DFT results

At the B2GP-PLYP-D3(BJ)//ωB97X-D3(BJ) level, the gas-phase dissociation OCH2CF3 → CF3CHO + H (parent molecule: 2,2,2-trifluoroethoxyl radical) (remark: not checked against measurements) shows a ΔE_diss(0 K) of 0.96 eV. According to LC-ωPBE-D3(BJ)/SMD//B3LYP-D4 with no outer waters, the aqueous conversion of [Cr(OH)(H2O)4]⁺ (square pyramidal, quintet) to [Cr(OH)(H2O)5]⁺ (octahedral, quintet) (water gained or lost referenced to the liquid) (remark: not checked against measurements) has a standard ΔG at 25 °C of 11.1 kJ mol⁻¹. According to unimolecular rate theory on r2SCAN-D4//PBE0-D3(BJ), gaseous CoO (10 Pa in 100 Pa of N2) (remark: the same calculation in ωB97M-V missed its lab check on main-group rates) has a log10 of the upper-bound overall first-order rate of one-step unimolecular decomposition in s⁻¹ at 100 °C of -53.5, a log10 of the upper-bound overall first-order rate of one-step unimolecular decomposition in s⁻¹ at 200 °C of -40.8, a log10 of the upper-bound overall first-order rate of one-step unimolecular decomposition in s⁻¹ at 300 °C of -32.5 and a log10 of the upper-bound overall first-order rate of one-step unimolecular decomposition in s⁻¹ at 400 °C of -26.7. According to ωB97M-V//ωB97X-D3(BJ), the gas-phase dissociative ionization e⁻ + SeOBr → SeO + Br⁺ + 2 e⁻ (remark: not checked against measurements) has a thermodynamic threshold (T = 0 K) of 13.41 eV. According to HISS, interstitial N in alpha-quartz SiO2 (P3221) (net spin 1 μB at charge -2 and 0 μB at charge -3, in a metastable form at charge -3) (remark: one charge is never the lowest (negative U); an unsure charge correction; this method missed its lab check) has a (2-/3-) defect level above the top of the valence band of 7.55 eV and a (2-/3-) defect level below the bottom of the conduction band of 1.42 eV. At the B2GP-PLYP-D3(BJ)//ωB97X-D3(BJ) level, the gas-phase dissociative ionization e⁻ + SnEt3Cl → SnEt2Cl⁺ + C2H5 + 2 e⁻ (remark: not checked against measurements) shows a thermodynamic threshold (T = 0 K) of 9.43 eV. According to a mean-field microkinetic model on optB88-vdW//rev-vdW-DF2 (worse than guessing on published processes), thermal ALD of IrAl on Al/Ir-terminated IrAl(110) from IrCp(CO)2, then AlH3(N(CH3)3) (doses: 10 Pa for 2 s then 100 Pa for 10 s, with 5 s purges) (remark: this model missed its lab check; the model has no sink for the precursor's carbon, so any that stays limits growth; the cycles deposit an excess of the co-reactant's metal, with solid C favoured; the co-reactant alone keeps depositing its own metal) has a net per-cycle Al growth at 200 °C of 5100 atoms/nm² and a net per-cycle Ir growth at 200 °C of 0.00 atoms/nm². At the PBE0-D3(BJ) level, the gas-phase reaction SnH3(OEt) → SnH3 + OEt (remark: not checked against measurements) shows a bond dissociation enthalpy at 298 K of 301.0 kJ mol⁻¹ and a ΔS_rxn at 298 K and 1 bar of 170 J/(mol K). At the DFT (r2SCAN) level, RhAl (CsCl prototype), Σ5 (310)[001] symmetric tilt GB, Mo on Al site (solute at the most compressed Al site of the GB, 1 atom per 0.84 nm²) (remark: not checked against measurements) shows a segregation energy relative to a substitutional site in bulk RhAl (negative = favorable segregation) of -0.55 eV. According to rev-vdW-DF2, MoBr3 on N-precovered Mo(110) (8.0 N/nm²) (surface cell area 1.12 nm²) (remark: this method missed its lab check on clean surfaces; an adsorbed state may be short-lived) has an Ead (negative = bound) of -4.25 eV. According to r2SCAN-D4/SMD//B3LYP-D4, the aqueous cleavage of the Si-Si bond of SiH(GeH3)(SiH3)-SiH3 (a cluster model of SiGe) by water (3 further explicit waters, in pure water, direct path with no adduct) (remark: this method missed its lab check; the change with temperature is unreliable) has a log₁₀(k_TST/s⁻¹) per bond (pure H₂O, 80 °C) of -8.8 and a log₁₀(k_TST/s⁻¹) per bond (pure H₂O, 160 °C) of -6.3. At the RPBE at r2SCAN's lattice level, Cl_C-P_C in 4H-SiC (4H polytype, charge -1, C1 symmetry, local vibrational mode: the highest of 2, in a phonon gap) (remark: its lab check passed, but had no case like this) shows a harmonic wavenumber of 651 cm-1. According to HSE06 (relaxed in HSE06), a peroxo species hosting self-trapped holes (charge state +2) in amorphous In-Ga-Zn-O (cation composition 1:1:4) (arithmetic mean over sites at the VB maximum) (remark: a learned potential made the glass; not checked against measurements, and a related check on crystals missed) has an effective electron–electron correlation energy U of -0.58 eV. At the RPBE + dilute-defect thermodynamics level, LuSi (Cmcm) (0.2 at.% excess Lu) (remark: the same calculation in r2SCAN missed its lab check on diffusion in compounds; a lower path may exist) shows an Ea,eff(V_Si, ∥b, 300 °C), formation + migration of 4.17 eV, a Q_eff ∥ b (300 °C, Lu antisite-vacancy pair, formation + migration) of 3.63 eV, a Q_eff ∥ b (300 °C, Si antisite-vacancy pair, formation + migration) of 10.81 eV and a Q2V,eff (∥ b, 300 °C), E_f,2V + Em,2V of 4.91 eV. At the PBEsol + dilute-defect thermodynamics level, Hf on Si's site paired with interstitial Si in HfSi2 (Cmcm) (lowest such form found) (remark: not checked against measurements) shows an effective formation energy at 300 °C in the stoichiometric crystal of 6.19 eV, an apparent activation energy of defect formation at 300 °C for a 0.2 at.% Hf excess of 4.54 eV and an apparent activation energy of defect formation at 300 °C for a 0.2 at.% Si excess of 7.02 eV. According to DFT (r2SCAN), C-substituted InP (F-43m, 3.7% C occupancy on the P site, 7.3×10²⁰ cm⁻³) (without spin-orbit coupling, r2SCAN+rVV10 cell size and shape kept as before doping, periodically spaced neutral dopants) (remark: not checked against measurements) has a number of free holes contributed by each dopant atom of 1.